Crystal & Space group & Theory & V/N [Å³/atom] \\
\hline
KCdAs & P4/nmm & LAK & 28.5 \\